Relaxed structures from a DFT study of a Ge vacancy near the interface of HfO2 on Ge(001)

They can include metastable forms and reference structures, such as a clean host or a free molecule. Learned potentials proposed many of the starting structures, and made any amorphous part.

A periodic cell (Ge87H4Hf37O86, charge -3, net moment 1 μB), relaxed in HSE06:
214
Lattice="11.3521 0 0 0 11.3521 0 -0.0988 -0.4446 27.7928" pbc="T T T"
Ge 0.419 2.477 0.508
Ge 8.187 5.538 0.525
Ge 5.886 7.966 0.498
Ge 11.082 8.826 0.453
Ge 2.709 0.061 0.61
Ge 8.773 0.005 0.671
Ge 5.133 3.261 0.693
Ge 3.327 5.038 0.703
Ge 9.847 7.043 1.693
Ge 7.1 9.809 1.726
Ge 4.236 1.385 1.962
Ge 1.499 4.104 1.997
Ge 4.249 6.915 1.985
Ge 1.328 9.918 1.975
Ge 10.122 1.419 2.069
Ge 6.971 4.121 2.06
Ge 11.317 5.628 3.194
Ge 5.69 11.228 3.232
Ge 2.791 8.422 3.296
Ge 8.501 8.427 3.265
Ge 8.533 2.768 3.379
Ge 2.814 2.675 3.491
Ge 5.683 5.613 3.502
Ge 0.033 11.277 3.53
Ge 7.109 1.267 4.719
Ge 1.383 6.982 4.719
Ge 4.255 9.848 4.716
Ge 4.243 4.146 4.833
Ge 9.94 4.244 4.753
Ge 7.124 7.068 4.818
Ge 9.895 9.804 4.782
Ge 1.435 1.321 4.952
Ge 5.703 2.706 6.17
Ge -0.005 2.821 6.239
Ge 2.808 5.575 6.187
Ge 8.564 5.659 6.229
Ge -0.022 8.393 6.182
Ge 5.642 8.44 6.201
Ge 8.493 11.242 6.19
Ge 2.866 11.202 6.263
Ge 4.304 1.309 7.634
Ge 9.904 1.343 7.598
Ge 7.112 4.167 7.569
Ge 4.144 7.073 7.622
Ge 1.46 9.717 7.646
Ge 7.083 9.851 7.626
Ge 1.363 4.27 7.689
Ge 10.042 6.956 7.72
Ge 5.614 5.584 8.933
Ge -0.007 -0.143 8.955
Ge 2.844 2.775 8.983
Ge 8.554 2.818 9.039
Ge 8.559 8.448 9.018
Ge 5.669 -0.126 9.083
Ge 2.495 8.075 9.241
Ge 0.374 5.911 9.31
Ge 1.403 1.306 10.34
Ge 10.092 4.271 10.342
Ge 7.064 7.002 10.328
Ge 4.112 9.717 10.281
Ge 7.126 1.356 10.408
Ge 4.169 4.264 10.455
Ge 10.029 9.796 10.515
Ge 2.791 -0.14 11.734
Ge 8.569 5.664 11.715
Ge 2.489 5.759 11.678
Ge 5.578 8.37 11.723
Ge 0.028 2.704 11.798
Ge 5.656 2.772 11.816
Ge 0.227 8.25 11.837
Ge 8.602 -0.008 11.873
Ge 7.031 9.886 13.027
Ge 4.133 1.347 13.139
Ge 7.273 4.111 13.096
Ge 4.105 6.943 13.162
Ge 1.357 4.177 13.258
Ge 9.934 7.039 13.298
Ge 1.416 9.895 13.318
Ge 10.043 1.348 13.398
Ge 5.857 5.649 14.27
Ge 5.493 -0.196 14.404
Ge 10.8 5.085 14.475
Ge 8.173 8.345 14.514
Ge 9.098 3.295 14.572
Ge 3.165 8.739 14.59
Ge 2.598 2.544 14.666
O 6.73 7.219 14.704
Ge 0.257 0.078 14.898
O 4.393 9.978 15.241
H 6.302 0.469 15.547
O 1.47 1.337 15.555
H 11.224 5.331 15.912
O 5.839 5.196 16.003
O 3.494 2.828 16.14
O 2.606 8.441 16.225
O 7.959 8.804 16.244
O 8.684 3.021 16.296
O 2.985 5.613 16.37
O 10.883 10.79 16.35
O 8.438 5.937 16.684
Hf 6.561 7.108 16.829
O 0.009 7.896 17.012
O 4.297 0.522 17.32
O 4.942 8.034 17.252
Hf 7.475 4.176 17.444
Hf 1.819 6.897 17.415
O 8.061 0.489 17.494
O 5.768 3.009 17.494
Hf 3.966 4.385 17.535
Hf 3.988 9.781 17.509
O 2.061 10.64 17.535
Hf 2.401 1.31 17.652
Hf 6.173 1.081 17.922
O 0.245 5.642 17.942
Hf 0.226 9.703 18.019
O 2.195 3.316 18.131
Hf 8.153 9.805 18.136
Hf 9.812 6.705 18.171
O 6.085 10.269 18.2
O 5.823 5.596 18.361
Hf 9.707 1.546 18.5
O 7.582 7.7 18.519
O 0.479 1.212 18.565
O 9.832 8.614 18.786
O 2.787 5.663 18.898
O 1.844 8.31 18.893
O 9.833 10.894 18.855
O 8.032 2.714 18.976
O 10.447 3.466 18.974
O 8.31 5.243 18.959
Hf 0.893 4.263 19.287
O 3.929 9.871 19.544
O 2.87 1.127 19.74
O 5.727 0.972 19.829
O 4.238 3.761 19.879
Hf 6.765 6.432 19.907
O 0.58 10.212 20.045
O 7.732 10.183 20.125
O 10.211 6.147 20.182
Hf 9.047 4.019 20.456
O 5.961 8.161 20.513
Hf 5.718 10.238 20.521
Hf 0.996 0.856 20.614
O 10.051 1.369 20.6
Hf 2.41 9.1 20.725
O 1.234 2.871 20.836
Hf 3.391 5.435 20.845
Hf 4.412 2.079 20.879
O 1.232 5.439 21.01
Hf 9.554 10.431 20.961
O 7.824 5.428 21.316
O 3.339 7.361 21.332
O 5.352 5.788 21.469
O 10.441 3.909 21.918
Hf 10.977 6.753 21.93
O 9.547 8.603 21.905
O 8.054 3.024 22.049
O 4.185 9.559 22.008
O 2.019 10.84 21.968
O 0.897 8.326 22.12
O 5.436 0.321 22.2
O 10.914 -0.112 22.353
O 8.373 0.163 22.369
Hf 5.166 7.77 22.391
O 3.221 1.746 22.472
O 5.337 3.143 22.5
O 3.03 4.389 22.528
Hf 1.004 3.897 22.627
Hf 9.673 1.857 22.745
O 6.761 9.217 22.74
Hf 6.762 4.505 22.757
Hf 3.655 -0.127 23.272
O 0.347 2.075 23.422
O 9.539 6.446 23.353
O 6.766 6.71 23.358
Hf 0.609 9.889 23.426
O 0.648 5.729 23.516
Hf 8.392 8.212 23.64
Hf 6.805 -0.199 23.723
Hf 3.853 3.213 23.966
O 4.613 7.508 24.322
O 2.451 9.861 24.273
O 9.523 3.406 24.43
O 10.352 9.065 24.428
O 9.36 0.977 24.629
O 5.006 10.444 24.605
O 1.875 3.701 24.672
O 7.366 4.59 24.706
O 6.784 1.6 24.763
O 4.872 4.74 24.772
O 3.113 1.409 24.907
O 8.002 9.904 24.88
O 0.326 -0.154 25.13
Hf 9.348 5.383 25.064
Hf 1.139 1.719 25.253
Hf 6.083 6.316 25.281
O 8.124 7.024 25.448
Hf 1.45 5.726 25.453
Hf 3.675 8.874 25.56
Hf 9.748 10.619 25.597
Hf 8.312 2.39 25.673
O 2.196 7.521 25.672
O 10.99 5.736 26.137
O 11.189 2.451 26.666
O 5.229 7.814 26.654
O 8.619 4.128 26.934
O 2.564 4.97 26.948
H 0.297 8.019 26.928
O 8.539 0.576 26.994
H 5.498 2.432 27.064
O 3.362 9.967 27.214
O 1.576 0.886 27.596
O 6.715 6.074 27.599
O 9.875 9.764 27.586

A periodic cell (Ge87H4Hf37O86, charge -4), relaxed in HSE06:
214
Lattice="11.3521 0 0 0 11.3521 0 -0.0988 -0.4446 27.7928" pbc="T T T"
Ge 0.422 2.486 0.508
Ge 8.184 5.544 0.525
Ge 5.883 7.971 0.495
Ge 11.075 8.84 0.46
Ge 2.708 0.064 0.609
Ge 8.766 0.021 0.669
Ge 5.134 3.268 0.7
Ge 3.325 5.044 0.704
Ge 9.842 7.052 1.699
Ge 7.096 9.818 1.725
Ge 4.234 1.388 1.966
Ge 1.499 4.111 2.001
Ge 4.242 6.925 1.984
Ge 1.323 9.93 1.982
Ge 10.119 1.433 2.068
Ge 6.971 4.131 2.068
Ge 11.316 5.636 3.201
Ge 5.686 11.232 3.241
Ge 2.784 8.428 3.303
Ge 8.495 8.438 3.27
Ge 8.536 2.78 3.391
Ge 0.029 -0.057 3.537
Ge 2.814 2.681 3.498
Ge 5.677 5.625 3.506
Ge 7.109 1.274 4.725
Ge 1.379 6.989 4.734
Ge 4.247 9.851 4.728
Ge 4.242 4.152 4.842
Ge 9.945 4.258 4.768
Ge 7.116 7.078 4.822
Ge 9.894 9.814 4.787
Ge 1.431 1.337 4.967
Ge 5.704 2.711 6.181
Ge 2.807 5.579 6.202
Ge 8.561 5.677 6.234
Ge 5.634 8.442 6.215
Ge 11.317 8.398 6.194
Ge 8.491 11.251 6.2
Ge 0.006 2.846 6.268
Ge 2.855 11.206 6.276
Ge 4.297 1.313 7.642
Ge 9.908 1.355 7.606
Ge 7.12 4.176 7.575
Ge 4.145 7.066 7.646
Ge 7.074 9.858 7.635
Ge 1.374 4.296 7.738
Ge 10.035 6.96 7.741
Ge 1.447 9.719 7.664
Ge -0.023 -0.137 8.967
Ge 2.869 2.787 9.007
Ge 8.561 2.828 9.046
Ge 5.616 5.566 8.95
Ge 8.555 8.469 9.027
Ge 5.665 -0.12 9.087
Ge 2.487 8.073 9.259
Ge 0.39 5.967 9.362
Ge 1.407 1.308 10.339
Ge 7.065 7.001 10.331
Ge 4.113 9.715 10.296
Ge 7.135 1.356 10.418
Ge 10.104 4.285 10.356
Ge 4.218 4.235 10.514
Ge 10.005 9.825 10.549
Ge 2.497 5.738 11.57
Ge 2.787 -0.14 11.742
Ge 8.569 5.666 11.729
Ge 0.219 8.245 11.733
Ge 5.572 8.356 11.735
Ge 0.041 2.708 11.807
Ge 5.698 2.752 11.821
Ge 8.589 0.008 11.865
Ge 7.035 9.879 13.029
Ge 4.136 1.349 13.141
Ge 7.292 4.107 13.13
Ge 4.08 6.898 13.139
Ge 1.403 4.191 13.234
Ge 9.953 7.065 13.274
Ge 1.39 9.868 13.291
Ge 10.05 1.349 13.4
Ge 5.849 5.647 14.265
Ge 5.476 -0.218 14.395
Ge 10.839 5.108 14.443
Ge 8.179 8.33 14.508
Ge 9.144 3.304 14.592
Ge 3.144 8.712 14.564
Ge 2.591 2.548 14.657
O 6.72 7.22 14.71
Ge 0.265 0.061 14.877
O 4.374 9.953 15.235
H 6.278 0.442 15.552
O 1.472 1.326 15.555
H 11.259 5.374 15.879
O 5.834 5.195 16.01
O 3.487 2.82 16.146
O 2.587 8.43 16.215
O 7.952 8.799 16.245
O 8.748 3.02 16.338
O 10.878 10.788 16.338
O 2.974 5.609 16.371
O 8.43 5.936 16.686
Hf 6.551 7.106 16.822
O -0.015 7.897 17.018
O 4.277 0.505 17.301
O 4.925 8.018 17.262
Hf 7.484 4.175 17.434
Hf 1.805 6.894 17.41
O 8.038 0.491 17.474
O 5.778 3.002 17.48
Hf 3.964 4.383 17.525
Hf 3.964 9.765 17.486
O 2.045 10.634 17.537
Hf 2.387 1.312 17.62
Hf 6.148 1.067 17.89
O 0.232 5.647 17.951
Hf 0.208 9.71 18.004
O 2.19 3.314 18.129
Hf 8.141 9.807 18.12
Hf 9.801 6.716 18.174
O 6.075 10.257 18.194
O 5.815 5.589 18.368
O 0.472 1.217 18.549
Hf 9.693 1.561 18.46
O 7.581 7.695 18.517
O 9.821 8.626 18.805
O 9.819 10.908 18.822
O 2.778 5.662 18.894
O 1.833 8.308 18.89
O 8.034 2.715 18.985
O 10.445 3.467 18.976
O 8.307 5.238 18.957
Hf 0.89 4.261 19.282
O 3.918 9.866 19.53
O 2.863 1.127 19.728
O 5.714 0.969 19.804
O 4.233 3.762 19.869
Hf 6.761 6.427 19.902
O 0.547 10.212 20.042
O 7.73 10.187 20.115
O 10.197 6.157 20.186
Hf 9.039 4.009 20.452
O 5.959 8.16 20.508
Hf 5.711 10.235 20.496
Hf 0.988 0.859 20.588
O 10.051 1.361 20.584
Hf 2.403 9.098 20.714
O 1.232 2.871 20.834
Hf 3.386 5.436 20.837
Hf 4.403 2.074 20.858
Hf 9.563 10.429 20.93
O 1.224 5.44 21.007
O 7.813 5.417 21.314
O 3.334 7.362 21.325
O 5.345 5.789 21.467
O 10.437 3.896 21.913
Hf 10.972 6.758 21.927
O 9.548 8.605 21.901
O 4.181 9.558 21.996
O 2.013 10.84 21.952
O 8.052 3.017 22.055
O 0.895 8.329 22.119
O 5.436 0.317 22.18
O 10.906 -0.108 22.348
O 8.373 0.157 22.358
Hf 5.166 7.77 22.384
O 3.224 1.742 22.463
O 5.333 3.14 22.482
O 3.025 4.386 22.518
Hf 0.998 3.896 22.625
Hf 9.677 1.848 22.731
O 6.76 9.211 22.74
Hf 6.755 4.5 22.758
Hf 3.653 -0.13 23.255
O 9.537 6.448 23.349
O 0.346 2.075 23.424
O 6.765 6.706 23.355
Hf 0.602 9.895 23.418
O 0.642 5.728 23.514
Hf 8.393 8.217 23.634
Hf 6.808 -0.194 23.703
Hf 3.853 3.208 23.951
O 4.614 7.512 24.316
O 2.446 9.867 24.264
O 9.532 3.414 24.431
O 10.348 9.072 24.425
O 9.348 0.984 24.62
O 5.002 10.444 24.592
O 6.774 1.605 24.744
O 1.879 3.704 24.666
O 7.37 4.582 24.709
O 4.882 4.74 24.742
O 3.115 1.411 24.899
O 7.998 9.911 24.873
O 0.319 -0.148 25.126
Hf 9.351 5.385 25.064
Hf 1.143 1.722 25.254
Hf 6.083 6.319 25.277
Hf 1.453 5.728 25.449
O 8.12 7.026 25.443
Hf 3.675 8.881 25.553
Hf 9.741 10.629 25.594
Hf 8.299 2.406 25.656
O 2.198 7.523 25.66
O 10.993 5.743 26.135
O 5.226 7.817 26.647
O 11.201 2.464 26.663
O 8.619 4.134 26.933
O 2.571 4.974 26.942
H 0.29 8.032 26.934
O 8.534 0.59 26.985
H 5.501 2.445 27.069
O 3.357 9.972 27.205
O 1.577 0.89 27.59
O 6.71 6.077 27.591
O 9.868 9.777 27.581

A periodic cell (Ge87H4Hf37O86, charge +1, net moment 1 μB), relaxed in HSE06:
214
Lattice="11.3521 0 0 0 11.3521 0 -0.0988 -0.4446 27.7928" pbc="T T T"
Ge 0.352 2.38 0.491
Ge 8.156 5.491 0.543
Ge 5.867 7.919 0.504
Ge 11.141 8.703 0.497
Ge 3.288 4.951 0.637
Ge 2.653 -0.002 0.65
Ge 5.115 3.195 0.658
Ge 8.853 11.188 0.718
Ge 9.844 6.968 1.703
Ge 7.101 9.735 1.733
Ge 4.218 1.335 1.942
Ge 4.218 6.843 1.947
Ge 1.468 4.032 1.954
Ge 6.942 4.054 2.048
Ge 1.323 9.853 2.031
Ge 10.113 1.343 2.105
Ge 11.319 5.565 3.168
Ge 5.695 11.193 3.2
Ge 2.807 8.363 3.285
Ge 8.506 8.369 3.263
Ge 8.517 2.716 3.363
Ge 2.803 2.631 3.461
Ge 5.676 5.569 3.477
Ge 0.045 11.236 3.564
Ge 7.097 1.232 4.693
Ge 9.948 4.202 4.722
Ge 1.383 6.935 4.676
Ge 4.27 9.802 4.681
Ge 4.232 4.108 4.798
Ge 7.137 7.014 4.813
Ge 9.886 9.764 4.774
Ge 1.454 1.292 4.96
Ge 5.709 2.686 6.127
Ge 2.807 5.56 6.137
Ge 0 8.352 6.137
Ge -0.01 2.801 6.215
Ge 8.6 5.607 6.226
Ge 5.674 8.437 6.17
Ge 2.924 11.177 6.239
Ge 8.497 11.225 6.152
Ge 7.112 4.151 7.529
Ge 4.205 6.994 7.548
Ge 4.336 1.297 7.602
Ge 9.906 1.331 7.55
Ge 1.446 4.214 7.639
Ge 1.409 9.742 7.579
Ge 7.112 9.835 7.588
Ge 10.066 6.998 7.719
Ge 0.004 -0.103 8.916
Ge 5.66 5.574 8.912
Ge 5.74 -0.104 9.026
Ge 2.888 2.747 8.955
Ge 8.55 2.798 8.972
Ge 8.551 8.448 9.008
Ge 2.744 8.29 9.067
Ge 0.258 5.687 9.244
Ge 1.411 1.33 10.291
Ge 7.061 7.022 10.309
Ge 4.223 9.802 10.304
Ge 7.151 1.382 10.392
Ge 4.222 4.241 10.384
Ge 10.005 4.213 10.389
Ge 9.972 9.888 10.425
Ge 2.566 5.707 11.625
Ge 2.824 -0.086 11.657
Ge 8.536 5.687 11.7
Ge 5.617 8.404 11.722
Ge 0.024 2.699 11.756
Ge 5.677 2.79 11.81
Ge 8.619 0.038 11.917
Ge -0.024 8.56 12.017
Ge 7.012 9.961 13.024
Ge 4.158 1.361 13.074
Ge 7.244 4.158 13.086
Ge 4.084 7.047 13.132
Ge 1.321 4.2 13.165
Ge 9.886 7.02 13.302
Ge 1.502 10.008 13.274
Ge 10.057 1.43 13.394
Ge 5.82 5.708 14.255
Ge 5.492 -0.121 14.427
Ge 10.836 5.118 14.475
Ge 8.151 8.414 14.489
Ge 2.694 2.634 14.558
Ge 9.078 3.379 14.557
Ge 3.169 8.817 14.633
O 6.73 7.27 14.658
Ge 0.368 0.26 14.866
O 4.376 10.069 15.231
H 6.301 0.562 15.535
O 1.6 1.472 15.48
O 3.819 3.265 15.67
H 11.294 5.38 15.899
O 5.804 5.305 15.975
O 8.632 3.1 16.227
O 2.993 5.799 16.25
O 2.547 8.539 16.213
O 8.042 8.865 16.2
O 11.061 10.82 16.234
O 8.455 6.002 16.649
Hf 6.602 7.171 16.825
O -0.022 7.963 17.048
O 4.985 8.145 17.178
Hf 4.032 4.509 17.315
O 4.32 0.682 17.445
Hf 1.849 6.958 17.412
O 5.779 3.107 17.488
Hf 7.489 4.236 17.465
O 8.08 0.621 17.557
Hf 4.103 9.884 17.617
O 2.133 10.683 17.583
O 2.332 3.316 17.889
O 0.287 5.669 17.866
Hf 2.409 1.276 18.02
Hf 0.315 9.772 17.966
Hf 6.213 1.221 18.082
Hf 8.132 9.922 18.095
O 6.156 10.401 18.06
Hf 9.857 6.764 18.171
O 5.865 5.697 18.315
O 7.632 7.809 18.489
Hf 9.716 1.598 18.634
O 0.473 1.301 18.678
O 9.928 10.894 18.653
O 2.857 5.644 18.792
O 10.462 3.544 18.919
O 8.32 5.34 18.939
O 1.942 8.392 18.864
O 8.012 2.807 18.97
O 9.95 8.629 19.02
Hf 0.993 4.232 19.14
O 4.086 9.923 19.63
Hf 6.791 6.53 19.908
O 5.787 0.957 19.988
O 2.831 1.079 19.958
O 4.224 3.694 19.997
O 0.6 10.289 20.02
O 10.254 6.151 20.084
O 7.879 10.24 20.129
Hf 9.135 4.186 20.435
O 6.01 8.233 20.564
O 10.014 1.477 20.664
O 1.184 2.913 20.744
Hf 2.457 9.144 20.723
Hf 9.824 9.933 20.689
Hf 3.41 5.417 20.794
Hf 5.86 10.295 20.804
Hf 0.855 0.908 20.899
O 1.313 5.402 20.87
Hf 4.435 2.063 21.057
O 7.867 5.563 21.301
O 3.347 7.382 21.261
O 5.371 5.808 21.419
O 10.485 4.392 21.925
Hf 10.896 6.624 21.937
O 9.415 8.353 21.852
O 8.105 3.156 21.983
O 0.798 8.302 21.961
O 4.131 9.582 22.073
O 1.913 10.84 22.08
O 10.715 10.965 22.244
O 5.314 0.364 22.391
Hf 5.092 7.781 22.395
O 3.123 1.784 22.545
Hf 0.995 3.942 22.517
O 8.041 0.364 22.585
O 3.03 4.454 22.559
Hf 9.406 1.716 22.716
O 5.319 3.16 22.661
Hf 6.767 4.562 22.69
O 6.671 9.31 22.744
O 0.272 1.945 23.05
O 6.696 6.761 23.342
Hf 3.533 -0.127 23.399
O 9.506 6.41 23.441
Hf 0.57 9.737 23.393
O 0.765 5.821 23.462
Hf 8.324 8.157 23.66
Hf 6.685 -0.195 23.96
Hf 3.728 3.264 24.033
O 2.415 9.67 24.238
O 4.542 7.488 24.324
O 9.474 3.346 24.442
O 10.305 8.938 24.395
O 1.649 3.634 24.574
O 7.25 4.666 24.621
O 9.6 0.905 24.689
O 4.869 10.462 24.755
O 2.844 1.362 24.923
O 7.998 9.869 24.911
Hf 0.859 1.67 25.027
O 4.688 4.74 24.964
O 0.367 -0.311 25.074
O 6.956 1.516 25.066
Hf 9.227 5.34 25.091
Hf 5.993 6.291 25.271
Hf 1.374 5.683 25.423
O 8.036 7.018 25.471
Hf 3.594 8.801 25.617
Hf 9.793 10.473 25.607
O 2.144 7.439 25.817
Hf 8.575 2.231 25.856
O 10.919 5.679 26.102
O 11.004 2.27 26.655
O 5.2 7.778 26.675
O 8.573 4.088 26.944
O 2.444 4.774 26.907
H 0.446 7.882 27.024
O 8.663 0.402 27.055
H 5.509 2.337 27.055
O 3.299 9.888 27.278
O 6.699 6.034 27.643
O 9.933 9.604 27.619
O 1.46 0.757 27.675

A periodic cell (Ge88H4Hf37O86), relaxed in r2SCAN:
215
Lattice="11.3521 0 0 0 11.3521 0 -0.0988 -0.4446 27.7928" pbc="T T T"
Ge 0.332 2.409 0.476
Ge 8.144 5.505 0.543
Ge 5.855 7.931 0.503
Ge 11.117 8.73 0.492
Ge 2.638 0.03 0.649
Ge 3.28 4.971 0.604
Ge 5.105 3.207 0.651
Ge 8.816 11.239 0.701
Ge 9.818 6.998 1.708
Ge 7.079 9.762 1.726
Ge 4.2 1.358 1.949
Ge 1.445 4.072 1.924
Ge 4.184 6.867 1.93
Ge 6.922 4.069 2.047
Ge 1.306 9.873 2.018
Ge 10.085 1.375 2.092
Ge 11.29 5.58 3.177
Ge 5.668 11.208 3.216
Ge 2.783 8.386 3.297
Ge 8.479 8.395 3.269
Ge 2.771 2.669 3.449
Ge 8.488 2.728 3.378
Ge 5.631 5.584 3.465
Ge 0.014 11.249 3.547
Ge 7.068 1.243 4.721
Ge 9.913 4.21 4.741
Ge 1.358 6.948 4.689
Ge 4.245 9.827 4.714
Ge 4.2 4.125 4.81
Ge 7.083 7.031 4.795
Ge 9.867 9.782 4.782
Ge 1.424 1.313 4.934
Ge 5.66 2.696 6.155
Ge 11.319 2.787 6.223
Ge 2.784 5.575 6.161
Ge 8.512 5.614 6.208
Ge 5.649 8.437 6.195
Ge 11.317 8.358 6.15
Ge 8.47 11.223 6.175
Ge 2.874 11.224 6.251
Ge 9.881 1.319 7.582
Ge 1.411 4.203 7.64
Ge 7.055 4.153 7.569
Ge 4.198 6.993 7.586
Ge 1.394 9.763 7.575
Ge 7.086 9.844 7.626
Ge 4.291 1.328 7.663
Ge 9.94 7.005 7.67
Ge -0.03 -0.138 8.95
Ge 2.857 2.8 9.047
Ge 8.488 2.769 8.991
Ge 5.642 5.589 9
Ge 2.805 8.396 9.041
Ge 5.699 -0.109 9.062
Ge 0.035 5.61 9.095
Ge 8.502 8.443 9.066
Ge 1.395 1.293 10.313
Ge 7.137 1.34 10.445
Ge 9.933 4.158 10.416
Ge 6.994 7.07 10.423
Ge 4.301 9.758 10.413
Ge 4.246 4.242 10.543
Ge 9.95 9.871 10.506
Ge 1.424 7.033 10.587
Ge 2.855 -0.093 11.672
Ge 8.518 5.68 11.732
Ge 11.297 2.603 11.762
Ge 5.7 2.743 11.839
Ge 8.563 -0.021 11.929
Ge 5.39 8.178 11.967
Ge 0.008 8.477 12.009
Ge 2.76 5.578 12.082
Ge 6.965 9.838 12.983
Ge 4.175 1.327 13.135
Ge 7.275 4.113 13.133
Ge 1.243 4.021 13.209
Ge 1.556 9.975 13.286
Ge 10.04 1.333 13.447
Ge 9.888 6.989 13.354
Ge 5.874 5.625 14.349
Ge 3.604 6.406 14.329
Ge 5.54 -0.185 14.418
Ge 10.828 5.067 14.5
Ge 8.154 8.371 14.492
Ge 2.695 2.589 14.596
Ge 9.111 3.302 14.622
O 6.722 7.224 14.731
Ge 3.19 8.79 14.668
Ge 0.431 0.183 14.876
O 4.417 10.021 15.289
H 6.314 0.523 15.548
O 1.67 1.393 15.607
O 3.861 3.344 15.637
H -0.041 5.336 15.912
O 3.011 5.866 16.008
O 5.94 5.204 16.106
O 8.023 8.835 16.232
O 8.728 3.051 16.35
O 2.508 8.615 16.288
O 11.047 10.813 16.268
O 8.479 5.981 16.695
Hf 6.606 7.165 16.869
O -0.058 7.959 17.052
O 4.926 8.055 17.207
O 4.287 0.647 17.373
Hf 4.133 4.421 17.371
Hf 1.805 7.011 17.413
O 8.049 0.596 17.509
O 5.761 3.075 17.543
Hf 7.516 4.23 17.478
Hf 4.068 9.846 17.573
O 2.1 10.647 17.67
O 2.366 3.327 17.808
Hf 2.36 1.257 17.911
O 0.29 5.688 17.899
Hf 6.173 1.15 18.013
Hf 0.252 9.781 17.983
Hf 8.134 9.909 18.084
O 6.124 10.338 18.058
Hf 9.834 6.786 18.197
O 5.831 5.679 18.401
O 7.639 7.789 18.525
O 0.452 1.392 18.6
Hf 9.684 1.635 18.552
O 2.919 5.688 18.639
O 9.897 10.943 18.665
O 10.438 3.579 18.929
O 1.838 8.335 18.912
O 8.009 2.785 19.014
O 8.304 5.319 18.975
O 9.912 8.686 19.017
Hf 0.989 4.172 19.075
O 4.04 9.901 19.604
O 4.195 3.711 19.845
O 5.744 0.943 19.923
O 2.814 1.102 19.887
Hf 6.793 6.508 19.948
O 0.562 10.332 20.025
O 10.204 6.218 20.105
O 7.823 10.253 20.108
Hf 9.117 4.163 20.463
O 10.03 1.447 20.634
O 5.987 8.22 20.553
O 1.179 2.922 20.715
Hf 3.407 5.448 20.698
Hf 2.428 9.15 20.728
Hf 9.759 10.053 20.723
Hf 5.809 10.277 20.746
O 1.328 5.403 20.757
Hf 0.872 0.922 20.889
Hf 4.402 2.078 20.953
O 3.336 7.383 21.229
O 7.859 5.53 21.351
O 5.351 5.791 21.433
O 10.494 4.429 21.911
Hf 10.884 6.672 21.928
O 9.418 8.421 21.854
O 8.114 3.121 22.022
O 0.814 8.317 21.975
O 4.123 9.573 22.064
O 1.925 10.848 22.061
O 10.742 -0.35 22.281
O 5.329 0.362 22.332
O 3.044 4.444 22.45
Hf 5.083 7.768 22.396
O 8.128 0.257 22.51
O 3.12 1.78 22.47
Hf 1.001 3.97 22.474
O 5.316 3.134 22.569
Hf 9.434 1.679 22.695
Hf 6.747 4.537 22.731
O 6.664 9.288 22.739
O 0.289 1.966 23.015
O 6.706 6.757 23.346
Hf 3.548 -0.11 23.369
O 0.81 5.858 23.41
O 9.522 6.443 23.438
Hf 0.579 9.752 23.408
Hf 8.32 8.184 23.656
Hf 6.7 -0.19 23.893
Hf 3.728 3.264 23.951
O 2.433 9.699 24.228
O 4.541 7.499 24.321
O 9.55 3.391 24.441
O 10.317 8.952 24.407
O 1.672 3.66 24.516
O 9.634 0.935 24.668
O 7.292 4.655 24.651
O 4.898 10.491 24.726
O 4.745 4.749 24.81
O 2.849 1.38 24.867
O 7.009 1.557 24.924
O 8.005 9.9 24.896
Hf 0.853 1.697 25.006
O 0.384 -0.289 25.081
Hf 9.26 5.368 25.096
Hf 6.014 6.308 25.274
Hf 1.412 5.71 25.381
O 8.046 7.044 25.47
Hf 3.608 8.833 25.617
Hf 9.799 10.501 25.609
Hf 8.588 2.283 25.816
O 2.156 7.471 25.8
O 10.968 5.694 26.082
O 10.996 2.301 26.623
O 5.204 7.802 26.659
O 2.526 4.777 26.817
O 8.598 4.111 26.941
O 8.641 0.451 27.017
H 5.497 2.364 27.042
H 0.381 7.911 26.997
O 3.291 9.936 27.253
O 1.453 0.793 27.64
O 6.671 6.028 27.604
O 9.914 9.649 27.605
